Simulation summary

Task: estimate the LAK on r2SCAN geometries result for an In atom (bonded to 5 O at 2.07 to 2.24 Å) in a-InGaZnO4 (low density, 4.75 g/cc) (defect-free, quenched sample 1) (remark: such values missed their lab check, which had only other elements; a learned potential made the glass).
Answer: ¹¹⁵In nuclear quadrupole coupling constant (C_Q) -141 MHz